DFT results

As measured, Br2Co (P-3m1) has a formation enthalpy of -0.7635 eV/atom (298 K). r2SCAN+rVV10 gives Br2Co [Pna21, no. 33] a formation energy per atom of -0.59 eV/atom.